Calculated properties

Calculations on Fe₄Ni₅Rh₂ (P1̄) with r2SCAN yield a saturation magnetization of 1.53 T and a spin polarization at the Fermi level of -57 %. Calculations on Fe₆Ni₅Pt (Cmmm) with r2SCAN yield a saturation magnetization of 1.76 T and a spin polarization at the Fermi level of -49 %. With r2SCAN, we obtain for Cu₂MnS₃ (C2/m) a saturation magnetization of 0.34 T and a spin polarization at the Fermi level of 82 %. With r2SCAN, we obtain for Ni₄Zn (I4/m) a saturation magnetization of 0.46 T and a spin polarization at the Fermi level of -56 %. With r2SCAN+U, we obtain for NaFeAmWO₆ (P2₁) a saturation magnetization of 0.19 T. Calculations on EuTiSiO₅ (C2/c) with r2SCAN yield a saturation magnetization of 0.85 T. With r2SCAN, we obtain for TiCoNiIn (F4̄3m) a saturation magnetization of 0.41 T and a spin polarization at the Fermi level of 69 %. Calculations on Rb3K3CrCl8 (C2/m) with r2SCAN+U+rVV10 yield a saturation magnetization of 0.094 T. Calculations on Fe₂Ni (P3̄m1) with r2SCAN yield a saturation magnetization of 2.17 T and a spin polarization at the Fermi level of -72 %. Calculations on Ti₆VNi₅ (P2/m) with r2SCAN yield a saturation magnetization of 0.038 T and a spin polarization at the Fermi level of 39 %. With r2SCAN, we obtain for MnCo₃Al₄ (P4/mmm) a saturation magnetization of 0.24 T and a spin polarization at the Fermi level of -11 %. Calculations on spinel cadmium chromium selenide (Fd3̄m) with r2SCAN yield a saturation magnetization of 0.44 T. In the lab, it shows a saturation magnetisation of 0.45 T (extrapolated to 0 K).